{"compound": "hafnium nitride", "space_group": "Fm-3m", "system": "randomly distributed Cu_Hf substitutional defects, defect-to-lattice-site ratio 12.0:100, corresponding to 24% of the hafnium positions", "method": "r2SCAN on PBEsol geometries", "remark": "the lattice partly rebuilt itself on relaxing; not fully relaxed", "rough share of the projected density of states at the Fermi level (on Hf) [%]": 72, "rough share of the projected density of states at the Fermi level (on N) [%]": 18, "rough share of the projected density of states at the Fermi level (on Cu) [%]": 10}
{"compound": "gas-phase insertion pathway from SiH3N(CH3)2 + GeH2 to CH3N(CH3)SiH2GeH3", "method": "transition-state theory with Eckart tunneling on ωB97M-V//ωB97X-D3(BJ)", "remark": "this method missed its lab check on rates; part of the path wasn't followed, so the barrier may be higher; overstated, as the saddle lies below the reactants; may be far slower at low pressure", "log10 of the rate constant in cm³ molecule⁻¹ s⁻¹ (100 °C, high-pressure limit)": -9.5, "log10 of the rate constant in cm³ molecule⁻¹ s⁻¹ (200 °C, high-pressure limit)": -9.6, "log10 of the rate constant in cm³ molecule⁻¹ s⁻¹ (300 °C, high-pressure limit)": -10.1, "log10 of the rate constant in cm³ molecule⁻¹ s⁻¹ (400 °C, high-pressure limit)": -10.6}
{"compound": "wurtzite gallium nitride", "space_group": "P63mc", "system": "As-Li pair (As_N–Li_Ga), charge +1, spin 1/2, about C1 symmetry, nucleus: N with 3 Ga at 1.89 to 1.91 Å and 1 Li at 1.93 Å, 2.84 Å from the atom with the most spin", "method": "HSE06", "remark": "a lower, rearranged state exists", "isotropic ¹⁴N hyperfine coupling a [MHz]": 15.8, "axial ¹⁴N hyperfine coupling b (A∥ = a + 2b) [MHz]": 4.84, "quadrupole coupling eQVzz/h of ¹⁴N [MHz]": -1.43, "field-gradient asymmetry η": 0.23, "net spin on the atom (in its Voronoi cell) [electrons]": 0.095, "net s spin on the atom (in its PAW sphere) [electrons]": 0.006}
{"compound": "bare TiN (100) substrate", "system": "surface N atom (bonded to 5 Ti, and to Ti of the adsorbate; 0.1 Å above the adsorbate-free surface's top heavy atom) beside the adsorbed product of the step TiCl4 → TiCl3* + Cl*, coverage 0.86 × 10¹⁴ cm⁻²", "method": "r2SCAN+rVV10", "remark": "not fully relaxed in its magnetic state; the product may have lower forms", "shortest bond length N-Ti [Å]": 2.07, "longest bond length N-Ti [Å]": 2.22, "bond length N-Ti (to the adsorbate) [Å]": 1.96}
{"compound": "bare RuAl(110)", "system": "ordered monolayer of the thiol C11H24OS (R-SH → RS* + ½ H2, R = 11-hydroxyundecyl)", "method": "rev-vdW-DF2", "remark": "not checked against measurements; r2SCAN+rVV10's magnetism here may be an artefact; a small difference, which magnifies errors", "reaction energy per added molecule (on going from 3.19 to 3.99 per nm², negative if favourable) [eV]": -3.6, "reaction energy per added molecule (on going from 3.99 to 5.32 per nm², negative if favourable) [eV]": -2.7}
{"compound": "a-SiO2 with 1.4 free OH/nm²", "system": "one impact of a neutral 50 eV Ar atom, θ = 75°, impact parameters 1.09 Å to O at 0.7 Å below the top and 0.87 Å to Si at 1.7 Å below the top, T = 0 K, snapshot at maximum force on the projectile", "method": "r2SCAN molecular dynamics", "remark": "the total energy wasn't well conserved; one trajectory, not a mean; a learned potential made the glass", "kinetic energy of the projectile [eV]": 23.71}
{"compound": "lone Bi ad-atom on Re(0001)", "method": "r2SCAN+rVV10", "distance to the nearest Re atom (at the easiest hop's saddle) [Å]": 2.75, "height above the clean surface's outermost atom (at the easiest hop's saddle) [Å]": 2.34, "Bader charge (at the easiest hop's saddle) [e]": 0.10, "magnitude of its Hirshfeld spin moment (at the easiest hop's saddle) [μB]": 0.00}
{"compound": "a-InGaZnO (In:Ga:Zn = 1:4:1)", "system": "O atom (neighbours Ga at 1.79 Å (which has 4 O), Ga at 1.84 Å (5 O), Ga at 2.08 Å (6 O)), pristine, quenched model 1, 1 eV broadening, energies calibrated against the measured ZnO peak", "method": "r2SCAN with half a core hole", "remark": "not checked against measurements; a learned potential made the glass", "peak cross-section of the O K-edge absorption (1st of 3 peaks) [Mb]": 1.01, "peak cross-section of the O K-edge absorption (2nd of 3 peaks) [Mb]": 1.19, "peak cross-section of the O K-edge absorption (3rd of 3 peaks) [Mb]": 0.68}